RPBE ΔSCF on r2SCAN+rVV10 geometries predicts that a surface O atom (bonded to 3 Mo, and to Al of the adsorbate; 0.1 Å above the adsorbate-free surface's top heavy atom) beside intact adsorbed AlMe2(OiPr) on O(2×1)/Mo(110) with threefold-hollow adsorption at θ_O = 0.5 (areal coverage of 0.89 per square nanometer) (remark: its lab check passed, but had no case like this; at best metastable, as a reacted form is lower) has an O 1s BE (vs. EF, one-point calibration to experiment) of 530.90 eV.

r2SCAN meta-GGA predicts that ZrO2 (Pca2₁) ((101)-oriented film, +1% biaxial strain) (remark: not checked against measurements) has a calculated energy band gap of 4.41 eV.

DFT (PBEsol) gives Pca2₁ ZrO2 with 6.25% Ga on cation sites, compensated by vacancies on 1.56% of O sites ((001)-oriented film at +2% biaxial strain, single Zr30Ga2O63 special quasirandom structure) (remark: not checked against measurements) a mean strain-clamped static permittivity, electronic plus ionic of 30.9, an ε⊥ (static, normal to the film plane, fixed strain) of 35.2, a one third of the trace of the optical dielectric tensor of 5.42, a κ along the long axis a (static, fixed strain) of 23.2, a clamped static relative permittivity along b of 34.3 and a clamped static relative permittivity along the polar axis c of 35.2.

r2SCAN+rVV10 predicts that a surface O atom (bonded to H and 2 Al, and to Al of the adsorbate; donating 2 H bonds to O; 0.2 Å above the adsorbate-free surface's top heavy atom) beside reacted AlMe (turned into CH4Al (with H from the slab, on O)) on hydroxyl-terminated α-Al2O3(0001) at a bridging OH coverage of 15.3 nm⁻² (areal coverage of 0.73 per square nanometer) (remark: other products may be lower) has an interatomic distance between bonded O and H atoms of 0.98 Å, a minimum O–Al bond length of 1.88 Å, a longest O–Al bond of 2.13 Å, an O(surface)-Al(adsorbate) bond distance of 1.90 Å and a shortest H···acceptor distance for H-bonds donated to O of 2.10 Å.